When HfTiVN3 [P3m1] (-0.8% biaxial strain in the (10-10) plane) is calculated with AM05, the volume is 9.7 A^3/atom.
We ran SevenNet-0+D3(BJ) (machine-learned potential) on WSeS (tungsten sulfoselenide) [P-6m2] (-2.25% strain applied along the [11-20] axis) and found that its strain-induced change in total energy is 3.304 meV/atom and its axial stress under uniaxial loading (tensile positive) is -2.476 GPa.
We ran SevenNet-l3i5+D3(BJ) (machine-learned potential) on Pb$_2$ZnI$_6$ [P3m1] and found that its bulk modulus K is 16 GPa.
When Au (gold) is calculated with vdW-DF2, the D(E) averaged from about 0.2 eV below to about 0.2 eV above E$_F$ is 0.300 states/eV per atom, the ⟨v$_F$⟩ is 13.59 10⁵ m/s, the polycrystalline shear modulus in the Voigt-Reuss-Hill approximation is 11.80 GPa, the Hill-averaged Young's modulus is 33.99 GPa, the single-crystal elastic constant C11 is 102.7 GPa and the single-crystal elastic constant C12 is 91.43 GPa. When Au (Fm-3m) is measured, the shear modulus is 28 GPa (hard), the Young's modulus is 80 GPa (fcc, 298 K), the C11 is 186 GPa (fcc) and the C12 is 159 GPa (fcc).
When CoNiSi$_4$ [R-3m] (+1% isotropic strain within the (10-10) plane) is calculated with CHGNet 0.3.0 (machine-learned potential), the volume is 13.1 A^3/atom.
When FeAsS [P21/c] (-4.5% biaxial strain in the (100) plane) is calculated with DFT (LDA) (remark: doubtful), the m$_e$* is 2.11 m_0.
When Sc2GaN3 [Immm] (+3.6% uniaxial strain along [100]) is calculated with DFT-PBEsol, the computed direct band gap is 1.569 eV.
We ran HSE06@PBE on a 2D form of Bi$_2$Te$_3$ (bismuth telluride) and found that its computed energy gap is 1.37 eV.